Computed values

Si(110) surface with all other sites capped by H, band of the Si-H stretch of SiH bonded to three Si (3 modes per cell) at the reacting site after the step AsH3(g) → AsH2* + H* (at two bonded surface atoms (bare Si and bare Si)), 1.3 nm² supercell
functional: r2SCAN+rVV10
remark: not checked against measurements; this method's intensities are noisy on Si and Ge, and weak ones by twofold or more; the product may have lower forms
IR band intensity per simulation cell (electric field along the surface normal): 19 km/mol

amorphous SiO2 with 4.1 OH per nm², band of the bend of OH bonded to Si (mixed with the Si-O stretch of OH bonded to Si; one mode per cell) at the reacting site before the step O-H* + (O)2HfCl2* → (O)3HfCl* + HCl (earlier: HfCl4 binds at O-H and loses Cl as HCl, then the grafted group loses Cl as HCl to another O-H), 1.5 nm² cell
functional: DFT (PBEsol)
remark: not checked against measurements; one small patch, and a learned potential made the glass
IR band intensity per simulation cell (electric field along the surface normal): 22 km/mol

β-Si₃N₄(0001) with 6.0 NH₂/nm² and 6.0 NH/nm², band of the C-H stretch of CH3 bonded to N (mixed with the antisymmetric C-H stretch of CH3 bonded to N; the 2nd highest in wavenumber of 3 such; 3 modes per cell) at the reacting site after the step N-H* + Hf(NMe2)4 → N-Hf(NMe2)3* + HNMe2, 1.5 nm² supercell
functional: r2SCAN+rVV10
remark: not checked against measurements; the product may have lower forms
IR band intensity per simulation cell (electric field along the surface normal): 180 km/mol